DFT results

compound  space group  method  remark  formation energy [eV per atom]
Rb2ReCl6  Fm-3m  HSE06  not the ground state  -1.49
TaSe4  P4/mcc  GAM  doubtful: it includes the strain energy of another functional's geometry  -0.12
Hg2ZnTe3  P3m1  PET-OMAD-S (machine-learned potential)  -  -0.21
Ga2AlAsTe3  Cm  PBEsol  -  -0.31